Computed values

compound  system  theory  remark  defect level (+3/+1) above EV of a-InGaZnO4 [eV]
O vacancy with added H near the amorphous SiO2/amorphous InGaZnO4 interface (model 2)  distance from interface 1 into the amorphous InGaZnO4: 3.2 Å  r2SCAN  one site in one model; one charge is only metastable; the glass itself may hold the carrier; the passivant doesn't stay bonded at the defect; includes a wider rearrangement of the stack; an unsure charge correction; the same calculation in HSE06 missed its lab check  1.77